Calculated properties

We ran DFT-HSE06 on a Ga vacancy adjacent to a H interstitial (V_Ga–H_i) in GaAs (charge -1, spin 1/2, about Cs symmetry, nucleus: As with 4 Ga at 2.45 to 2.47 Å, 4.14 Å from the atom with the most spin, mean of 2 alike) (remark: probably depends on the cell's size; the isotropic part lacks core polarization; in a test radical the isotropic part was over 25% off the all-electron value) and found that its isotropic hyperfine coupling to arsenic-75 is 6.88 MHz and its axial hyperfine interaction parameter b for ⁷⁵As (where A∥ = a + 2b) is 9.97 MHz.